{"compound": "α-cristobalite SiO2 (101) with silanol number αOH = 4.9 nm⁻² (single silanols)", "system": "O atom (bonded to C and Al) of intact adsorbed Al(OiPr)3, at a coverage of 0.61/nm²", "method": "HSE06 ΔSCF on r2SCAN+rVV10 geometries", "remark": "its lab check passed, but had no case like this", "O 1s XPS peak position on a binding-energy scale zeroed at the adsorbate-free surface's vacuum level and calibrated with one measured line [eV]": 536.24, "O 1s BE shift from the substrate signal [eV]": -1.71}
{"compound": "C2H6/wurtzite ZnO(10-10) adsorption system, fluorinated surface with 11.9 fluorine atoms/nm²", "system": "adsorbed as the whole molecule, 0.75 per square nanometre", "method": "HSE06-D3//r2SCAN+rVV10", "remark": "not checked against measurements; the surface is metastable, as it has a lower form", "E_ads (negative for stable adsorption) [eV]": -0.27}
{"compound": "HfO2 (hafnia)", "space_group": "Pca21, no. 29", "system": "substitutional yttrium on the hafnium site (YHf), M_tot = 2 μ_B at q = +1, M_tot = 1 μ_B at q = 0", "method": "HISS", "remark": "the same atoms are lower as another defect; such values missed their lab check", "vertical emission energy for radiative electron capture at charge state +1 [eV]": 4.61, "vertical excitation energy from the VBM to the defect level, initial charge state +1 [eV]": 2.35}
{"compound": "the gas-phase dissociation In(EtCp)Me2 → In(EtCp)Me + CH3", "method": "B2GP-PLYP-D3(BJ)//ωB97X-D3(BJ)", "remark": "not checked against measurements", "bond dissociation energy (BDE) at 0 K [eV]": 2.45}
{"compound": "monoclinic ZrO2", "space_group": "P21/c", "system": "F on O's site next to interstitial F, in its lowest form at each charge", "method": "DD-r2SCAN", "remark": "not checked against measurements", "charge-state transition level (+/0) referenced to the VBM [eV]": 1.09, "∂(ε(+1/0) − E_VBM)/∂P [meV/GPa]": -21, "shift per unit pressure of the (+1/0) trap depth measured from the conduction band edge, EC − ET [meV/GPa]": 23}
{"compound": "reaction of SiCl(CH3)3 with HI to form SiI(CH3)3 and HCl in the gas phase", "method": "ωB97X-D3(BJ)", "r(Si–Cl) of the reacting bond in the first reactant [Å]": 2.08, "first-reactant Mayer bond order for the Si–Cl bond that undergoes reaction": 1.09, "first reactant's Hirshfeld charge on silicon [e]": 0.39, "length of the hydrogen–iodine bond that reacts in the second reactant [Å]": 1.61, "MBO of the reacting H–I bond in reactant 2": 0.99}
{"compound": "4H-SiC", "space_group": "P63mc", "system": "N on C's site next to a vacancy of C, 4H polytype, charge -1, on the C site with 4 Si at 1.89 Å and the C site with 4 Si at 1.88 to 1.90 Å, atom: C with 4 Si at 1.84 to 1.89 Å, 3.2 Å from the defect", "method": "HSE06 ΔSCF on r2SCAN geometries", "remark": "such values missed their lab check", "C 1s binding energy shift with respect to the corresponding site in the pristine bulk [eV]": -0.66, "C 1s core-level shift with respect to the site-averaged pristine bulk value [eV]": -0.64}
{"compound": "an isolated pair of neutral Mg and Au atoms", "system": "lowest electronic state found, spin-unrestricted", "method": "scalar-relativistic r2SCAN", "net number of unpaired electrons at 1.2 Å": 1, "net number of unpaired electrons at 1.3 Å": 1, "net number of unpaired electrons at 1.4 Å": 1, "net number of unpaired electrons at 1.5 Å": 1, "net number of unpaired electrons at 1.6 Å": 1, "net number of unpaired electrons at 1.8 Å": 1}
{"compound": "CO adsorbed on Rh(211) precovered with 7.5 O per nm²", "system": "1.07 nm² cell", "method": "r2SCAN+rVV10//rev-vdW-DF2", "remark": "the same calculation in rev-vdW-DF2 missed its lab check on clean surfaces; the slab's lower magnetic state isn't used", "adsorption energy (negative values indicate binding) [eV]": -1.86, "ΔE_ads relative to the clean surface (positive = weaker adsorption) [eV]": 0.50}
{"compound": "InGaZnO4 (amorphous)", "system": "O atom (bonded to 2 Ga and 1 Zn; 2.94 Å from the defect) at an O vacancy (charge +2; the missing O was bonded to 2 Ga and 1 Zn; nearest metals Zn at 1.9 Å, Ga at 2.1 Å, Ga at 2.7 Å, In at 3.6 Å and Ga at 3.8 Å)", "method": "HSE06 on r2SCAN geometries", "remark": "such values missed their lab check; a learned potential made the glass; includes a lasting rearrangement of the glass", "NQCC C_Q for ¹⁷O [MHz]": 5.09}
{"compound": "Ru(0001) surface with a monolayer of hydrogen adsorbed at fcc hollow sites", "system": "C atom (in CHF2; bonded to H and 2 F, and to Ru of the surface) of reacted CF2 (turned into CHF2 (with H from the slab, on Ru)), at a coverage of 0.99/nm²", "method": "RPBE ΔSCF on r2SCAN+rVV10 geometries", "remark": "its lab check passed, but had no case like this; other products may be lower", "C 1s core-electron binding energy (CEBE) from EF on a scale anchored to one measured line [eV]": 287.07}
{"compound": "gaseous PtF4", "system": "name: platinum tetrafluoride", "method": "ωB97M-V without VV10//ωB97X-D3(BJ)", "dipole moment [D]": 0.00}
{"compound": "ion-pair process e⁻ + AuCl(PH3) → [AuCl]⁻ + [PH3]⁺ + e⁻ (gas phase)", "method": "r2SCAN-D4//ωB97X-D3(BJ)", "remark": "not checked against measurements", "thermochemical threshold Eth(0 K) [eV]": 10.00}
{"compound": "a-Al2O3 (7.2 F/nm²)", "system": "surface Al atom (bonded to 2 F and O, and to 2 F of the adsorbate; 0.9 Å below the adsorbate-free surface's top heavy atom) beside reacted NF3 (split into NO (with O from the slab, with no bond to the surface) and 3 × F (on Al)), at a coverage of 0.90/nm²", "method": "PBEsol ΔSCF on r2SCAN+rVV10 geometries", "remark": "its lab check passed, but had no case like this; one small patch, and a learned potential made the glass; the surface is metastable, as it has a lower form; its calibration, in a metal, may not carry over; other products may be lower", "Al 2p3/2 XPS peak position on a binding-energy scale zeroed at the adsorbate-free surface's vacuum level and calibrated with one measured line [eV]": 81.71}
{"compound": "an adlayer of SiH3 on Si-terminated hexagonal MoSi2(10-11)", "system": "1.07 nm² cell", "method": "r2SCAN+rVV10//rev-vdW-DF2", "remark": "not checked against measurements", "ΔEf per adsorbate at 0.9 nm^-2 vs. SiH4(g) and H2(g), mean [eV]": -0.92, "ΔEf per adsorbate at 2.8 nm^-2 vs. SiH4(g) and H2(g), mean [eV]": -0.78, "ΔEf per adsorbate at 3.7 nm^-2 vs. SiH4(g) and H2(g), mean [eV]": -0.66}
{"compound": "bixbyite indium(III) oxide", "system": "substitutional nitrogen on the oxygen site (NO), charge -1, atom: O with 4 In at 2.14 to 2.30 Å, 2.9 Å from the defect", "method": "HSE06 ΔSCF on r2SCAN geometries", "remark": "such values missed their lab check", "O 1s core-level binding energy shift from the defect-free crystal [eV]": -0.67}
{"compound": "an O vacancy with added 2 H near the interface of amorphous Al2O3 on amorphous InGa3Zn2O8", "system": "0.3 Å into the amorphous InGa3Zn2O8 from interface 1", "method": "TASK", "remark": "one site in one model; the glass itself may hold the carrier; the passivant doesn't stay bonded at the defect; a nearby site is lower; a lower state of another sort isn't counted; includes a wider rearrangement of the stack; an unsure charge correction; its depth differs with its charge; the same calculation in HSE06 missed its lab check", "(+4/+2) charge transition level above the VBM of amorphous InGa3Zn2O8 [eV]": 0.99}
{"compound": "clean Mo(110) surface", "system": "N atom (in C8H24N4Ta; bonded to 2 C and Ta, and to Mo of the surface; N-C 1.45 to 1.47 Å, N-Ta 2.35 Å, N-surface Mo 2.19 Å) of reacted Ta(NMe2)5 (split into C8H24N4Ta (on Mo) and C2H6N (on Mo)), at a coverage of 0.89/nm²", "method": "r2SCAN on r2SCAN+rVV10 geometries", "remark": "other products may be lower", "ground-state q_Bader(N) [e]": -1.24, "atoms-in-molecules (AIM) charge on N with the core vacancy present and its charge counted [e]": -1.21, "core-hole-induced increase in the adsorbate's Bader electron count (overestimates CT)": 0.70}
{"compound": "rutile germania", "space_group": "P42/mnm, no. 136", "system": "substitutional aluminum on the germanium site (AlGe), under the most favourable growth conditions for the dopant, Δμ_Al = -6.67 eV and Δμ_Ge = -3.25 eV relative to the elemental phases", "method": "r2SCAN with HSE06 band edges + a polaron self-interaction correction", "remark": "not checked against measurements", "formation energy (charge 0, Fermi level at VBM) [eV]": 1.61}
{"compound": "Cl + V system (two neutral atoms in free space)", "system": "lowest state found, E(AB) − E(A) − E(B)", "method": "scalar-relativistic CCSD(T)", "remark": "not checked against measurements", "potential energy of interaction with the atoms 0.2 Å apart [eV]": 7567.2, "potential energy of interaction with the atoms 0.25 Å apart [eV]": 4856.0, "potential energy of interaction with the atoms 0.3 Å apart [eV]": 3194.1, "potential energy of interaction with the atoms 0.35 Å apart [eV]": 2176.8, "potential energy of interaction with the atoms 0.4 Å apart [eV]": 1541.5, "potential energy of interaction with the atoms 0.45 Å apart [eV]": 1119.0}
{"compound": "C–H activation step 1,3-CHD(ad) → c-CH2CHCHCHCHCH(ad) + H(ad) on iridium (111)", "system": "chd: 1,3-cyclohexadiene", "method": "optB88-vdW//rev-vdW-DF2", "remark": "not checked against measurements", "reaction energy with each species adsorbed separately [eV]": -0.42}
{"compound": "In + Xe system (two neutral atoms in free space)", "system": "different orbitals for different spins, lowest state found", "method": "scalar-relativistic r2SCAN", "remark": "spin-contaminated, so the true ground state's may differ", "net number of unpaired electrons at 0.6 Å": 1}
{"compound": "aqueous cleavage of the Si-Si bond of SiH(OH)-SiH2 in the ring SiH(OH)(SiH2)3 (a cluster model of amorphous silicon) by F⁻", "system": "explicit solvation by 3 further H2O, 1 mol dm⁻³ etchant, by an associative mechanism", "method": "PBE0-D3(BJ)/SMD//B3LYP-D4", "remark": "this method missed its lab check", "ΔG of the reactant complex vs. separated reactants (25 °C) [kJ/mol]": 16.9, "ΔG of TS1 for Si-F bond formation at 25 °C with respect to the separate reactants [kJ/mol]": 41.8, "free-energy difference at 25 °C (first intermediate, an adduct, minus separated reactants) [kJ/mol]": 22.4, "second-intermediate free energy referenced to the free reactants (bond broken, entering group bonded to the centre, 25 °C) [kJ/mol]": -3.8, "ΔG(separated reactants → H-transfer TS3) at 25 °C [kJ/mol]": 8.1, "free energy of the product complex with respect to the isolated reactants at 25 °C [kJ/mol]": -87.8}
{"compound": "gas-phase Si2H6 fragmenting into Si2H5 and atomic hydrogen", "method": "PBE0-D3(BJ)//ωB97X-D3(BJ)", "remark": "not checked against measurements", "bond dissociation energy (BDE) at 0 K [eV]": 3.59}